Calculated properties

[PET-OMat-S (machine-learned potential)] In6PAs3Sb2 (P-4m2): formation enthalpy = -0.2 eV atom⁻¹
[LDA] Ru3NbN4 (Pm-3m, No. 221) (remark: doubtful): formation enthalpy = 0.0 eV atom⁻¹